Computed values

A substitutional tungsten impurity at the hafnium site paired with a substitutional lanthanum impurity at the hafnium site (W(Hf)–La(Hf)) in m-hafnium(IV) oxide (charge -1, spin 1, about C1 symmetry, nucleus: O with 1 W at 2.00 Å, 1 Hf at 2.03 Å and 1 La at 2.41 Å, 2.0 Å from the atom with the most spin) was studied in r²SCAN on HSE06 geometries, where its eQV_zz/h at the ¹⁷O nucleus equals -2.86 MHz and its Voronoi spin population of the atom equals 0.067 electrons.